DFT-r2SCAN run on a-InGaZnO4 model prepared by cooling at 3 K/ps, In atom (neighbours O at 2.10, 2.12, 2.16, 2.23, 2.24 and 2.41 Å; nearest metal Zn at 2.95 Å; 4.71 Å from the defect) at an O vacancy (charge +1; the missing O was bonded to 1 Ga and 3 Zn; nearest metals Ga at 1.8 Å, Zn at 2.1 Å, Zn at 2.9 Å, Zn at 3.1 Å and Ga at 3.3 Å) (remark: not checked against measurements; a learned potential made the glass; it may ionize in a larger cell; this method's Ga and In couplings were 30 to 70% too small in two measured radicals; the isotropic part lacks core polarization; this form is never the stable one in HSE06) finished: ¹¹⁵In hyperfine tensor average (Axx + Ayy + Azz)/3 = 58.1 MHz, principal value of A(¹¹⁵In) with the smallest magnitude = 57.0 MHz, ¹¹⁵In A-tensor principal value (middle by absolute value) = 57.4 MHz, principal ¹¹⁵In hyperfine coupling constant of greatest magnitude = 60.0 MHz
DFT-r2SCAN run on amorphous In-Zn oxide (In:Zn = 1:2), In atom (neighbours O at 2.04, 2.05, 2.08 and 2.10 Å; nearest metal Zn at 3.05 Å; 2.53 Å from the defect) at an O vacancy (charge +1; the missing O was bonded to 4 In; nearest metals In at 1.9 Å, In at 2.1 Å, In at 2.5 Å, Zn at 2.9 Å and In at 2.9 Å) (remark: not checked against measurements; a learned potential made the glass; it may ionize in a larger cell; this method's Ga and In couplings were 30 to 70% too small in two measured radicals; the isotropic part lacks core polarization; this form is never the stable one in HSE06) finished: ¹¹⁵In hyperfine tensor average (Axx + Ayy + Azz)/3 = 52.2 MHz, principal value of A(¹¹⁵In) with the smallest magnitude = 51.0 MHz, ¹¹⁵In A-tensor principal value (middle by absolute value) = 51.1 MHz, principal ¹¹⁵In hyperfine coupling constant of greatest magnitude = 54.5 MHz
HSE06 on r2SCAN geometries run on amorphous indium gallium zinc oxide with an atomic ratio of In:Ga:Zn = 1:3:6, In atom (neighbours O at 2.04, 2.09, 2.13, 2.16 and 2.21 Å; nearest metal Ga at 2.99 Å; 4.52 Å from the defect) at an O vacancy (charge +1; the missing O was bonded to 4 Zn; nearest metals Zn at 1.8 Å, Zn at 2.1 Å, Zn at 2.7 Å, Zn at 2.8 Å and Ga at 3.5 Å) (remark: not checked against measurements; a learned potential made the glass; this method's Ga and In couplings were 30 to 70% too small in two measured radicals; the isotropic part lacks core polarization; this form is never the stable one in HSE06) finished: ¹¹⁵In hyperfine tensor average (Axx + Ayy + Azz)/3 = 102 MHz, principal value of A(¹¹⁵In) with the smallest magnitude = 99.0 MHz, ¹¹⁵In A-tensor principal value (middle by absolute value) = 99.0 MHz, principal ¹¹⁵In hyperfine coupling constant of greatest magnitude = 109 MHz
LAK on r2SCAN geometries run on amorphous In-Ga-Zn oxide (In:Ga:Zn = 1:2:1), In atom (neighbours O at 2.07, 2.11, 2.13, 2.16 and 2.20 Å; nearest metal Zn at 2.97 Å; 4.69 Å from the defect) at an O vacancy (charge +1; the missing O was bonded to 2 Ga and 1 Zn; nearest metals Zn at 1.8 Å, Ga at 1.8 Å, Ga at 2.9 Å, Ga at 3.2 Å and Ga at 3.2 Å) (remark: not checked against measurements; a learned potential made the glass; the isotropic part lacks core polarization; this form is never the stable one in HSE06) finished: ¹¹⁵In hyperfine tensor average (Axx + Ayy + Azz)/3 = 48.6 MHz, principal value of A(¹¹⁵In) with the smallest magnitude = 45.3 MHz, ¹¹⁵In A-tensor principal value (middle by absolute value) = 45.7 MHz, principal ¹¹⁵In hyperfine coupling constant of greatest magnitude = 54.8 MHz